First-principles data

Within ωB97X-D3(BJ), an intermediate of the gas-phase oxidative addition Ru(Me-amd)2(CO) + HI → RuH(Me-amd)2I(CO) (singlet, with both the old and the new bonds; Me-amd: N,N'-dimethylacetamidinate) is found to have a d(I–H) for the bond broken by the reaction of 2.21 Å, a MBO of the I–H bond that breaks in the reaction of 0.16, a r_Ru–I (bond formed during the reaction) of 2.70 Å, a bond order (Mayer) of the Ru–I bond formed on going from reactants to products of 0.86, a r_Ru–H (bond formed during the reaction) of 1.56 Å and a bond order (Mayer) of the Ru–H bond formed on going from reactants to products of 0.75.

Within HSE06-D3(BJ)//r2SCAN+rVV10, the reaction Mg(C5H5)2(g) → MgC5H5* + C5H5* (dissociative adsorption; MgC5H5 goes to the Ga atom and C5H5 to the N atom) at two bonded surface atoms (bare Ga and bare N) on bare GaN(11-20) (1.14 nm² surface cell) (remark: not checked against measurements) is found to have an E_ads of the unreacted molecule (negative = bound) of -1.73 eV.

Within DD-PBE0 on HSE06 geometries, a pair made of substitutional vanadium on the silicon site and substitutional magnesium on the silicon site in 4H-SiC (4H polytype, charge 0, spin 1/2, on the hexagonal site of Si and the quasi-cubic site of Si, about C1 symmetry, nucleus: V with 4 C at 1.82 to 1.94 Å, part of the defect, 4.98 Å from the atom with the most spin) (remark: not checked against measurements) is found to have a ⁵¹V nuclear quadrupole coupling constant (NQCC) of 3.37 MHz.

the elementary step acac* → CH3C(O)CHC(CH2)O* + H* on the (100) surface of rhodium (acac: acetylacetonate) was studied in optB88-vdW//rev-vdW-DF2 (remark: the same calculation in rev-vdW-DF2 missed its lab check), where its activation energy from the adsorbed reactant equals 0.39 eV.

Within transition-state theory on r2SCAN+rVV10 with PBEsol's prefactor, Ti/Nb(110), single adatom at a close-packed step (remark: this method missed its lab check on barriers; functionals disagree on its spin; the slab's magnetism may be an artefact) is found to have an edge-diffusion jump rate per path along the base of the step at 25 °C of 2.7e+08 s⁻¹, an edge-diffusion jump rate per path along the base of the step at 100 °C of 1.7e+09 s⁻¹, an edge-diffusion jump rate per path along the base of the step at 250 °C of 1.5e+10 s⁻¹ and an edge-diffusion jump rate per path along the base of the step at 400 °C of 4.8e+10 s⁻¹.

Within one-shot HSE06 on r2SCAN+rVV10 orbitals and geometries, a slab model of the orthorhombic Pbcn HfO2 (101) surface (free-standing, 8 cation layers) (planes indexed using lattice constants 4.9, 5.7, 5.2 Å, after adsorption of 2 H2O on each face of the 41 Å² cell) (remark: not checked against measurements; sensitive to the arrangement of H; the k-mesh can miss a band edge) is found to have an Eea relative to the bulk conduction-band edge (mean of both sides) of 1.25 eV.

Within DFT (PBEsol), the band of the C-O stretch of CO bonded to W (the lower in wavenumber of 2 such; 2 modes per cell) at the reacting site after the step W(CO)6 → W(CO)5* + CO* on adsorbate-free Ru(0001) (cell area 1.0 nm²) (remark: such values missed their lab check in r2SCAN+rVV10; the product may have lower forms) is found to have a harmonic vibrational frequency (intensity-weighted average) of 2018 1/cm.

an S vacancy decorated with 2 H atoms in the interfacial region of amorphous HfO2 on monolayer MoS2 (d = 1.5 Å from interface 1 into ML MoS2) was studied in HSE06+D3(BJ) (remark: one site in one model; the passivant doesn't stay bonded at the defect; its depth differs with its charge; not checked against measurements), where its binding energy (positive if bound) relative to 2 free H atoms (Fermi level at the VBM of monolayer MoS2) equals 9.25 eV and its binding energy (positive if bound) relative to 2 free H atoms (Fermi level at mid-gap of monolayer MoS2) equals 7.31 eV.

layered hexagonal (held flat) ZnO with S on 2.08% of the anion sites (stress-free, Zn48O47S cell) was studied in DFT-LDA (remark: not checked against measurements), where its a equals 3.380 Å and its c lattice parameter equals 4.455 Å.

Within r2SCAN meta-GGA, polar o-Hf0.5Zr0.5O2 with 3.12% of the cations replaced by Be and 1.56% of the O sites left vacant as compensation (-2% biaxially strained (111) film, disorder represented by a single Zr16Hf15BeO63 SQS, concerted polarization flip, polar and spacer layers exchanging roles) (remark: not checked against measurements) is found to have a polarization switching barrier of 33.7 meV per formula unit, an energy of the switched state referenced to the as-built state, dopants staying on the same sites of 11.7 meV per formula unit and a ½ΔP on switching, c-axis component of 49.5 μC cm⁻².

A nearest-neighbor H_i–H_i pair in bixbyite Sc2O3 (charge state 0) was studied in r2SCAN meta-GGA (remark: such values missed their lab check), where its oxygen 1s initial-state chemical shift in binding energy, referenced to the perfect lattice and averaged over the 2 atoms in the lower-valued of 2 distinct sets lying 2.2 Å from the centre of the defect equals -0.07 eV, its initial-state O 1s core-level shift (CLS, binding-energy scale) from pristine bulk for one atom in the shell 2.2 Å from the defect center, higher in value of the shell's 2 site classes equals -0.01 eV, its initial-state O 1s core-level shift ΔEB with respect to the perfect crystal for the atom at 2.3 Å from the defect centre equals -0.04 eV, its oxygen 1s initial-state core-level shift (CLS) in binding energy with respect to the pristine crystal, for the one atom with the lower value among 2 inequivalent types 2.4 Å from the center of the defect equals -0.07 eV, its initial-state O 1s core-level shift (CLS, binding-energy scale) from pristine bulk for one atom in the shell 2.4 Å from the defect center, higher in value of the shell's 2 site classes equals 0.00 eV and its initial-state EB(defective) − EB(pristine) for O 1s, averaged over 2 atoms 3.6 Å from the defect center equals 0.02 eV.

A nearest-neighbor Si_Al–Si_Al pair in alpha-Al2O3 in R-3c (charge -1, spin 1/2, about C3 symmetry, nucleus: O with 1 Si at 1.79 Å and 3 Al at 1.85 to 2.03 Å, 1.79 Å from the atom with the most spin, mean of 3 alike) was studied in r2SCAN on HSE06 geometries (remark: this charge is never the stable one; in a test radical the isotropic part was over 25% off the all-electron value), where its a_iso(¹⁷O) equals -71.3 MHz and its anisotropic ¹⁷O hyperfine coupling constant b (A∥ = a + 2b) equals -11.1 MHz.

Within HSE06 hybrid DFT, Si2N2O/Si(001) interface with a nearby oxygen vacancy (at a depth of 0.3 Å in amorphous Si2N2O from interface 1, 2-fold coordinated by Si) (remark: one site in one model; a metastable level; includes a wider rearrangement of the stack; the carrier is trapped on other atoms nearby; this method missed its lab check) is found to have an E(+1/0) − EV, with EV of Si of 0.02 eV, a (+1/0) charge transition level below the CBM of Si of 1.11 eV, a (+1/0) charge transition level above the a-Si2N2O VBM of 1.53 eV and an EC − Et (+1/0, a-Si2N2O) of 3.48 eV.

Within HSE06-D3(BJ)//r2SCAN+rVV10, the reaction Cr* + 3 F* + 2 Hhfac(g) → Cr vacancy + CrF(hfac)2(g) + 2 HF(g) at a top Cr atom (originally bonded to 5 F) on CrF3(01-12) at its fivefold site (1.27 nm² cell) (remark: r2SCAN+rVV10 missed its lab check on which materials etch; includes a rearrangement of the surface) is found to have an overall reaction energy per removed atom of 4.37 eV.

A Ga atom (bonded to 4 O; 3.93 Å from the defect) at an O vacancy with one H 2.6 Å away (charge -1; as H on metal; the missing O was bonded to 2 In and 2 Zn; the metals nearest to the vacant site are In at 1.6 Å, In at 2.0 Å, Zn at 2.2 Å, Zn at 2.3 Å and Ga at 3.4 Å) in a-InGaZnO4 at a low density of 5.24 g/cm³ was studied in r2SCAN meta-GGA (remark: not checked against measurements; a learned potential made the glass; metals trap two of the electrons, and in HSE06 such forms are almost never as stable as charge +1; without the cell's charged background, about 0.2 eV higher per unit of positive charge; with the core hole its sign may differ), where its initial-state ΔBE(Ga 1s) vs. the Ga mean in the defect-free film equals -0.16 eV and its initial-state ΔBE(Ga 1s) vs. the same atom without the defect equals -0.22 eV.

The 9 O atoms (those within 4 Å of the defect) at interstitial H (charge -1; as H on metal; nearest metals Zn at 1.6 Å, Zn at 1.7 Å, In at 3.0 Å, Zn at 3.0 Å and In at 3.1 Å) in amorphous In-Zn oxide (In:Zn = 1:3) was studied in r2SCAN meta-GGA (remark: not checked against measurements; a learned potential made the glass; the structure isn't a minimum in HSE06; usually not the lowest form at this charge; without the cell's charged background, about 0.2 eV higher per unit of positive charge), where its site-averaged initial-state O 1s CLBE shift relative to the same sites without the defect equals -0.20 eV.

Hf(NEtMe)4 adsorbed on bare β-Si3N4(0001) (coverage 0.67 per nm², intact) was studied in rev-vdW-DF2//r2SCAN+rVV10 (remark: not checked against measurements; partly dissociated, with a bond stretched by over 18%; the surface is metastable, as it has a lower form), where its adsorption energy (negative if bound) equals -7.37 eV.

Within r2SCAN meta-GGA, F on Te's site in zinc-blende CdTe in F-43m (charge +1) is found to have a Q_Cd (Bader, single atom at r = 5.3 Å from the defect centre) of 0.60 e and a Te Bader charge averaged over 4 atoms located 5.4 Å from the center of the defect of -0.58 e.

Within RPBE//rev-vdW-DF2, SiHCl3 adsorbed on a silicon-terminated Mo3Si(110) slab precovered with 11.8 nitrogen atoms per nm² (surface cell area 1.35 nm²) (remark: the same calculation in rev-vdW-DF2 missed its lab check on clean surfaces; the surface itself rearranges; the layer rearranges into a lower form than its reference; may include a further rebuilding of the surface) is found to have an adsorption energy E_ads (negative = bound) of 0.26 eV.

the (21-31) twinning boundary in Ti (hcp) was studied in LDA + Landauer transport (remark: the same calculation in r2SCAN missed its lab check; may depend on the cell's size; its magnetic state is unsure), where its specific resistance, ↑ spin channel only equals 5.35 fΩ m² and its RA of the spin-down channel alone equals 5.35 fΩ m².

Substitutional B on the Al site at the Al core of the undissociated 60° dislocation in cubic AlAs in F-43m (Burgers vector 1/2⟨110⟩, line along ⟨110⟩, glide plane (111), core structure: glide set, with a 5/7 ring and a single period, one defect per 16.1 Å of line) was studied in r2SCAN meta-GGA (remark: this method missed its lab check in Si), where its segregation energy to the dislocation with EF at VBM + 0.4 eV, sign chosen so that positive means attraction equals 1.04 eV and its segregation energy to the dislocation with EF at VBM + 1.21 eV, sign chosen so that positive means attraction equals 1.05 eV.

O interstitial near the amorphous SiO2/amorphous InGaZnO4 interface (d = 5.1 Å from interface 1 into the a-InGaZnO4, bonded to 1 O (charge +2), bonded to 1 Ga, 1 In and 1 Zn (charge 0)) was studied in TASK (remark: one site in one model; a metastable level in HSE06; includes a wider rearrangement of the stack; not converged with the cell's size; its depth differs with its charge; the same calculation in HSE06 missed its lab check), where its (+2/+1) charge transition level above the a-InGaZnO4 VBM equals 1.42 eV.

Within rev-vdW-DF2, an ordered monolayer of the thiol C12H23F3S (R-SH → RS* + ½ H2, R = 12,12,12-trifluorododecyl) on bare NiAl(110) (3.46 molecules per nm², 2 per cell) (remark: not checked against measurements) is found to have an energy of reaction per attached molecule starting from the unfunctionalised substrate and the gas (negative if downhill) of -2.18 eV, a reaction energy per unit area relative to the uncoated surface and gas-phase molecules (negative = favorable) of -7.6 eV/nm² and a surface work function prior to functionalisation of 4.89 eV.

Within r2SCAN meta-GGA, a Zn atom (bonded to 4 O; 3.14 Å from the defect) at an O vacancy holding two H (charge +2; as one H on metal and a hydroxyl; the missing O was bonded to 4 Zn; nearest metals Zn at 1.9 Å, Zn at 2.0 Å, Zn at 2.2 Å, Zn at 2.4 Å and Zn at 2.7 Å) in a-InZnO (In:Zn = 1:5) (remark: such values missed their lab check; a learned potential made the glass) is found to have a ⁶⁷Zn quadrupolar coupling constant C_Q of 22.2 MHz and a ηQ of 0.67.